DFT results

compound; space group; system; method; remark; result
Y2RuZnC; P4/mmm; +2% biaxial strain in the (100) plane; r2SCAN+rVV10+SOC; -; N(E) within ~0.2 eV of EF 0.275 states/eV per atom
rhombohedral CoAg; R-3m; -; PBEsol; -; "N(E) within ~0.2 eV of EF 1.143 states/eV per atom; mean Fermi velocity ⟨vF⟩ 3.182 10⁵ m/s; DOS spin polarization near EF -74.59 %; largest single-site spin moment (m_max) 1.756 Bohr magnetons; orbital moment m_orb of the most strongly magnetic element 0.094 Bohr magnetons"
hexagonal Hf2CAs; P63/mmc; (0001) in-plane biaxial strain of +2%; LDA; -; N(E) within ~0.2 eV of EF 0.460 states/eV per atom
tetragonal In3PAs2; P4/mmm; in the In3PSb2 lattice; OFR2; -; N(E) within ~0.2 eV of EF 0.688 states/eV per atom
rhombohedral BaTaP2; R-3m; -; HSE06; -; "N(E) within ~0.2 eV of EF 0.469 states/eV per atom; mean Fermi velocity ⟨vF⟩ 5.146 10⁵ m/s; shear modulus (VRH average) 54.86 GPa; E_Hill 137.4 GPa; C11 150.1 GPa; C12 47.52 GPa"
trigonal Ti3SbO2; P-3m1; under 12 GPa pressure; LDA+U; -; N(E) within ~0.2 eV of EF 0.762 states/eV per atom
hexagonal NiCo6Ge; P-6m2; (0001) in-plane biaxial strain of +1.5%; vdW-DF2; -; "N(E) within ~0.2 eV of EF 1.306 states/eV per atom; DOS spin polarization near EF -71.39 %; largest single-site spin moment (m_max) 1.502 Bohr magnetons; energy difference ΔE with respect to the unstrained lattice 4.932 meV atom⁻¹; direction-averaged in-plane stress σip (positive for tension) 4.119 GPa"
orthorhombic MnFeZn4; Immm; +3.38% shear deformation between [100] and [001]; optPBE-vdW; -; "N(E) within ~0.2 eV of EF 0.562 states/eV per atom; DOS spin polarization near EF -42.47 %; largest single-site spin moment (m_max) 3.093 Bohr magnetons"
orthorhombic Ti2BN; Cmcm; uniaxial [010] strain of +3%; r2SCAN-L; -; N(E) within ~0.2 eV of EF 0.393 states/eV per atom
rhombohedral KHfS2; R-3m; -; r2SCAN; -; "N(E) within ~0.2 eV of EF 0.367 states/eV per atom; mean Fermi velocity ⟨vF⟩ 5.717 10⁵ m/s; shear modulus (VRH average) 41.40 GPa; E_Hill 102.4 GPa; C11 128.6 GPa; C12 31.74 GPa"
A15 Ti3Ir; -; uniaxial [110] strain of +2.25%; HSE06; doubtful: the cells may differ in a second way, such as a distortion that only some of them made, so their differences needn't come from the stated change; N(E) within ~0.2 eV of EF 0.665 states/eV per atom
tetragonal Ba2Pd4Sn3Bi; P-4m2; -; HISS; -; N(E) within ~0.2 eV of EF 0.485 states/eV per atom